Compound, Symmetry, Functional, Result
trigonal V4CNS2, #164, r²SCAN, mean Bader charge on vanadium atoms 1.45 e; mean Bader charge on carbon atoms -1.76 e; mean Bader charge on nitrogen atoms -1.73 e; mean Bader charge on sulfur atoms -1.15 e
monoclinic potassium thorium tin telluride K2ThSnTe4, #10, r²SCAN+rVV10, average Bader volume per K atom 22.7 Å3; average Bader volume per Th atom 24.5 Å3; average Bader volume per Sn atom 26.1 Å3; average Bader volume per Te atom 50.0 Å3